{"compound": "CdSnSbP", "space_group": "Cc", "method": "r²SCAN+rVV10", "energy above hull (E_hull) [meV atom⁻¹]": 20, "cohesive energy Ec [eV/atom]": 2.87, "crystal density [g/cm^3]": 5.42, "ΔEf with SOC [eV/atom]": -0.087}